Simulation summary

- tetragonal TlGaBi2 intermetallic [P-4m2], same cell size and shape as InGaBi2: PBEsol mean Fermi velocity 6.493 10⁵ m/s
- monoclinic In3TeSeS [Cm], under an applied pressure of 3 GPa: LDA (remark: doubtful: the gap is so narrow that the bands may be inverted) mean electron mass 0.08 electron masses
- ScTaO4 [I-4m2]: r²SCAN lattice constant a 3.933 Å, lattice constant c 10.28 Å, density 6.057 g/cm³, mean distance to the nearest neighbour 1.994 Å, shortest distance from Ta to its first shell of neighbours 1.974 Å, longest distance from Ta to its first shell of neighbours 1.993 Å
- Ag2CeAs2 [P-3m1], -1% biaxial strain in the (10-10) plane: PET-OMat-S+D3(BJ) (machine-learned potential) volume 21.0 Å³ per atom
- tetragonal barium aluminum hafnium oxide (BaAl2HfO6) [P4/mmm]: SevenNet-l3i5 (machine-learned potential) shear modulus (Hill average) 107.5 GPa, Young's modulus (Hill average) 270.5 GPa, elastic constant C11 288.9 GPa, elastic constant C12 167.0 GPa, elastic constant C13 103.4 GPa, elastic constant C33 351.6 GPa
- rutile NiF2, biaxially strained by +1.6% in the (001) plane, cell otherwise fixed: r²SCAN largest spin moment on one atom 1.745 μB, energy relative to the unstrained cell 3.890 meV/atom, mean in-plane stress, positive in tension 4.053 GPa [measured: unstrained NiF2 (rutile, P42/mnm): ordered moment 2 μB (for Ni)]
- orthorhombic tantalum titanium ruthenium oxide (TaTi2RuO8) [Pmmm]: r²SCAN density of states within about 0.4 eV of the Fermi level 0.303 states/eV per atom, spin polarisation near the Fermi level -56.09 %, largest spin moment on one atom 0.970 μB
- rhombohedral Sb2STe2 [R3m], under an applied pressure of 6 GPa: PBE+D3(BJ) volume 25.7 Å³ per atom